Computed values

According to HSE06, the Mn–B complex (MnGa–BGa) in wurtzite GaN (charge +1, spin 3/2, about C1 symmetry, nucleus: Mn with 4 N at 1.87 to 1.94 Å, part of the defect and with the most spin) (remark: transition-metal guests' couplings missed their lab check; the orbital term is left out, and may be large) has an isotropic ⁵⁵Mn HFC a_iso of -80.8 MHz and a ⁵⁵Mn dipolar HFC constant (A∥ − A_iso)/2 of -23.5 MHz.